ScMgAu in P-62m, no. 189 was studied in r2SCAN meta-GGA, where its cell volume per atom equals 20.1 Å^3/atom.

BaCa2Cd4Zn2 in Imma, no. 74 was studied in r2SCAN meta-GGA, where its cell volume per atom equals 26.2 Å^3/atom.

BeFeF4 in Cmcm, no. 63 was studied in DFT (PBE), where its cell volume per atom equals 12.2 Å^3/atom.

WI2Cl4 in P-1, no. 2 was studied in HSEsol, where its cell volume per atom equals 30.8 Å^3/atom.